Simulation summary

r2SCAN with semicore states run on amorphous mixed oxide of indium, gallium and zinc in the atomic proportions 5:1:3, O atom (bonded to 1 Ga and 2 Zn at 1.89 to 1.95 Å), pristine structure from quench run 6 (remark: such values missed their lab check; a learned potential made the glass) finished: ¹⁷O C_Q = 4.11 MHz
DFT-HSE06 run on bixbyite yttrium oxide, silicon dopant on an yttrium site, q = +2, S = 1/2, 6-fold coordinated Y site with a mean O–Y distance of 2.28 Å, approximate C1 symmetry finished: total spin population on the O atoms = 1.03 electrons, total spin population on the Si atoms = 0.00 electrons, total spin population on the Y atoms = -0.03 electrons
DFT-r2SCAN run on amorphous mixed oxide of indium, gallium and zinc in the atomic proportions 3:2:1, O atom (bonded to 2 In and 2 Ga; 2.48 Å from the defect) at an O vacancy holding one H (charge +1; as H on metal; the missing O was bonded to 3 In and 1 Ga; nearest metals In at 2.1 Å, In at 2.3 Å, In at 2.3 Å, Ga at 2.4 Å and Ga at 3.7 Å) (remark: such values missed their lab check; a learned potential made the glass; the sign means little, as η is near 1) finished: ¹⁷O C_Q = 3.30 MHz, quadrupolar asymmetry = 0.99
r2SCAN+rVV10 run on lone Nb adatom at a step of Rh(100) whose edge runs along a close-packed row (remark: this method missed its lab check on barriers; the program warned about an electronic state; the slab's magnetism may be an artefact) finished: migration barrier on the upper terrace, by hopping = 1.122 eV, diffusion barrier for hopping along the lower step edge = 0.846 eV, interlayer hopping barrier Ea, upper step edge → lower terrace = 1.816 eV, excess energy of the hop-down transition state over the terrace-hop transition state = 1.050 eV, descent saddle-point energy for the exchange mechanism, relative to the upper-edge adsorption site = 0.682 eV, Schwoebel barrier for exchange at the step edge (descent saddle less terrace saddle) = -0.083 eV
r2SCAN+rVV10//rev-vdW-DF2 run on HCOO adsorbed on Ru(10-15) precovered with 1.8 PhEt per nm², 1.69 nm² cell, PhEt: ethylbenzene (remark: the same calculation in rev-vdW-DF2 missed its lab check on clean surfaces) finished: ΔEf (vs. H2O(g), CH4(g), H2(g)) = -0.11 eV
ωB97M-V//ωB97X-D3(BJ) run on the gas-phase ion-pair formation e⁻ + Zr(GeH3)(NMe2)3 → Zr(NMe2)3⁺ + GeH3⁻ + e⁻ (remark: not checked against measurements) finished: thermochemical onset at 0 K = 6.46 eV
DFT-PBEsol run on α-cristobalite SiO2(101) with 4.9 single silanols per nm², band of the antisymmetric deformation of CH3 bonded to Si (4 modes per cell) at the reacting site after the step O-H* + SiMe3(OMe) → O-SiMe2(OMe)* + CH4, 1.6 nm² cell (remark: such values missed their lab check in r2SCAN+rVV10; the product may have lower forms) finished: intensity-weighted centroid of the harmonic frequencies = 1379 cm⁻¹
r2SCAN with a full core hole run on amorphous mixed oxide of indium, gallium and zinc in the atomic proportions 1:3:2, O atom (of a hydroxyl; neighbours Ga at 1.87 Å (which has 4 O), In at 2.20 Å (5 O); H at 0.975 Å; 0.97 Å from the defect) at interstitial H (charge +1; as a hydroxyl; nearest metals Ga at 2.4 Å, In at 2.6 Å, Ga at 2.7 Å, Zn at 2.9 Å and Ga at 3.2 Å), spectral broadening 1 eV, measured ZnO peak used as the energy calibration standard (remark: not checked against measurements; a learned potential made the glass) finished: O K-edge XAS peak cross-section (1st of 3 peaks) = 1.56 Mb, O K-edge XANES peak height (absolute cross section, 2nd of 3 peaks) = 0.72 Mb, absolute height of the 3rd of 3 oxygen K-edge absorption peaks = 0.46 Mb
ωB97M-V/SMD//B3LYP-D4 with 12 explicit outer waters plus a DLPNO-CCSD(T) correction found without them run on the aqueous equilibrium [Au(C2O4)(H2O)]⁻ ⇌ [Au(C2O4)(OH)]²⁻ + H⁺, ligand, in any protonation state: oxalate (remark: the same calculation in ωB97M-V/SMD missed its lab check; the method's mean absolute error on like measurements is 1.9 log units) finished: acid ionization constant (pK_a) at 25 °C = 8.0
DFT-HSE06 run on rhombohedral bismuth selenide in R-3m, no. 166, sodium interstitial defect (remark: a lower state may be missing; this method missed its lab check) finished: maximum stable charge state = 1 e, lowest value of q among the stable charge states = 0.00 e
r2SCAN+rVV10 run on hydroxylated β-Ga2O3(010), with 5.8 terminal OH and 5.8 bridging OH per nm², etch step *Ga + *OH + HF(g) + HF(g) → *Ga-F + HF(g) + H2O(g) (HF turning OH into H2O, with a second HF as the proton's relay), 1.37 nm² cell (remark: the saddle covers only a later part of the step) finished: zero-point correction to the activation barrier (from the start of the path) = -0.02 eV, vibrational zero-point correction to the saddle-point energy relative to the infinitely separated reactants = 0.19 eV
DFT-r2SCAN run on interstitial Si near the interface of HfO2/SiO2 on Si(001), 2.5 Å into the amorphous HfO2 from interface 2, the first interface of SiO2 with HfO2, bonded to 1 Hf + 3 O at charge +2, bonded to 1 Hf + 3 O at charge 0 (remark: one site in one model; one charge is only metastable; the glass itself may hold the carrier; not converged with the cell's size; the same calculation in HSE06 missed its lab check) finished: +1/0 CTL with respect to the VBM of Si = 0.80 eV
ωB97M-V/C-PCM//B3LYP-D4 run on the aqueous cleavage of the Sn-N bond of Sn(OH)3-NHSn(OH)3 (a cluster model of the oxidised surface of a nitride of Sn) by HF2⁻, 3 further explicit waters, etchant at 1 mol/L, a path on which the metal first binds the new group (remark: this method missed its lab check; includes the metal's uptake of water; the metal may hold too few waters; forms with a further bridge, which can be much lower, were left out) finished: ΔG(separated reactants → product complex) at 25 °C = -191.2 kJ mol⁻¹
DFT-r2SCAN run on ordered Hf0.5Zr0.5O2 in Cmmm, no. 65, platinum dopant on a zirconium site finished: QTAIM charge of the Pt atom with the defect in the +2 charge state = 1.99 e, QTAIM charge of the Pt atom with the defect in the +1 charge state = 1.86 e, QTAIM charge of the Pt atom with the defect in the 0 charge state = 1.69 e, QTAIM charge of the Pt atom with the defect in the -1 charge state = 1.38 e, QTAIM charge of the Pt atom with the defect in the -4 charge state = 0.00 e
rev-vdW-DF2//r2SCAN+rVV10 run on SrF2 in its bulk form in Fm-3m, etch reaction SrF2(s) + 2 NH3(g) → SrF2(NH3)2(g) (remark: only r2SCAN+rVV10 has a lab check's verdict) finished: net reaction energy per atom removed = 2.63 eV
DD-PBE0 on HSE06 geometries run on baddeleyite-type hafnium oxide, complex of a tin dopant on a hafnium site and a nitrogen interstitial defect, charge +2, spin 1/2, about C1 symmetry, nucleus: N with 2 O at 1.34 to 1.37 Å and 4 Hf at 2.38 to 2.94 Å, part of the defect and with the most spin finished: isotropic part of the nitrogen-14 hyperfine tensor = 42.0 MHz, axial part b of the ¹⁴N hyperfine interaction (A∥ = a_iso + 2b) = 42.0 MHz, ¹⁴N NQCC = 5.16 MHz, Voronoi spin population of the atom = 0.662 electrons
harmonic transition-state theory on optB88-vdW//rev-vdW-DF2 run on SiH2Cl2(ads) → SiHCl2(ads) + H(ads) on C54 TiSi2(111) (Si termination, CH3CH(CH3)O precoverage 4.4 nm⁻²), slab area 1.36 × 10⁻¹⁴ cm² per cell (remark: the same calculation in rev-vdW-DF2 missed its lab check on clean surfaces' barriers; the surface itself rearranges; the layer rearranges into a higher form than its reference, and a lower one may exist; an adsorbed state may be short-lived; the layer has a lower arrangement that the search missed; counts from the reactant's rearranged layer; the top may be too high, as its layer is in a higher form than the reactant's; the search may have missed a lower arrangement of the layer; getting through the layer probably has a higher barrier) finished: log10 of the reverse rate coefficient in s⁻¹ per surface site at 300 °C, for unit coverages of the reacting species = 6.1
transition-state theory with Eckart tunneling on PBE0-D3(BJ)//ωB97X-D3(BJ) run on gas-phase metathesis reaction Zr(N(CH3)2)4 + BH3 ⟶ ZrH(N(CH3)2)3 + BH2N(CH3)2 (remark: not checked against measurements; in ωB97M-V at 300 °C it's limited by collisions, so only an upper bound; a lower saddle may exist; overstated, as the saddle lies below the reactants; the pair may be trapped as a complex) finished: log10(k∞/cm³ molecule⁻¹ s⁻¹) at 100 °C = -9.2, log10(k∞/cm³ molecule⁻¹ s⁻¹) at 200 °C = -9.2, log10(k∞/cm³ molecule⁻¹ s⁻¹) at 300 °C = -9.1, log10(k∞/cm³ molecule⁻¹ s⁻¹) at 400 °C = -9.1
DFT-PBEsol run on 3-atom W nanocluster on a bare rutile TiO2(110) support, not reacted with the substrate (remark: the same calculation in r2SCAN+rVV10 missed its lab check; rests on an intact structure that is metastable against reacting with the surface; depends on the slab's thickness) finished: heaped or upright minus flat-lying energy difference = -0.01 eV
r2SCAN+rVV10 run on (10-14)-oriented MnCl2 surface, reaction Mn(acnac)2* → Mn vacancy + Mn(acnac)2(g) (acnac = 4-iminopent-2-en-2-olate) at a top Mn atom (originally bonded to 5 Cl), periodic surface cell, 1.58 nm² in area (remark: not checked against measurements; a structure isn't fully relaxed; another spin state is close in energy) finished: energy change on desorption of the etch product = 2.36 eV
rev-vdW-DF2 run on the reaction SiH4* → SiH3* + H* on Co/Si-terminated CoSi(100) precovered with 0.6 iPr-dad per nm², 1.56 nm² cell, iPr-dad: 1,4-diisopropyl-1,4-diazabutadiene (remark: this method missed its lab check on clean surfaces' barriers; an adsorbed state may be short-lived; the saddle has no imaginary mode on a rigid slab; the saddle is mainly another motion than the bond's breaking) finished: energy barrier for the surface reaction from the adsorbed initial state = 0.11 eV
LAK on r2SCAN geometries run on a-InZnO (In:Zn = 1:1), O atom (bonded to 2 In and 2 Zn; 3.09 Å from the defect) at an O vacancy holding one H (charge -1; as H on metal; the missing O was bonded to 1 In and 2 Zn; nearest metals Zn at 1.7 Å, In at 1.9 Å, Zn at 2.0 Å, Zn at 3.1 Å and Zn at 3.4 Å) (remark: such values missed their lab check; a learned potential made the glass; it may ionize in a larger cell; metals trap two of the electrons, and in HSE06 such forms are almost never as stable as charge +1) finished: ¹⁷O C_Q = 2.21 MHz
r2SCAN ΔSCF run on amorphous In-Ga oxide (In:Ga = 1:5), Ga atom (neighbours O at 1.84, 1.85, 1.86 and 1.88 Å; nearest metal Ga at 3.16 Å; 2.27 Å from the defect) at an O vacancy (charge +2; the missing O was bonded to 1 In and 2 Ga; nearest metals Ga at 1.9 Å, In at 2.2 Å, Ga at 2.3 Å, Ga at 3.2 Å and Ga at 3.3 Å) (remark: not checked against measurements; a learned potential made the glass; without the cell's charged background, about 0.2 eV higher per unit of positive charge) finished: ΔBE(Ga 2p) relative to the Ga mean in the defect-free film = 0.61 eV
DFT-HSE06 run on wurtzite GaN in P63mc, Fe on Ga's site next to Li on Ga's site, charge -1, spin 3, about Cs symmetry, nucleus: Ga with 4 N at 1.92 to 1.95 Å, 5.23 Å from the atom with the most spin (remark: a state with opposed spins is lower; not HSE06's ground state; the isotropic part lacks core polarization) finished: principal value of A(⁶⁹Ga) closest to zero = -15.1 MHz, ⁶⁹Ga principal hyperfine coupling constant (second largest in magnitude) = -16.4 MHz, principal value of A(⁶⁹Ga) with the greatest magnitude = -16.7 MHz